Q: What does SevenNet-l3i5 (machine-learned potential) give for WAlCrN$_3$ in #155?
A: The formation energy is -0.49 eV per atom.

Q: What does PBEsol give for WNi in #123 (under biaxial strain of -1.6% in the (001) plane) (remark: without LO-TO splitting)?
A: The highest zone-center phonon frequency is 240 cm⁻¹.

Q: What does PBE give for bismuth selenide chloride (BiSeCl) in #62 (at p = 6 GPa)?
A: The static dielectric constant is 23.5.

Q: What does PET-OMat-S (machine-learned potential) give for Mg2SSe in P3m1 (at 2 GPa)?
A: The volume is 24.0 Å³ per atom.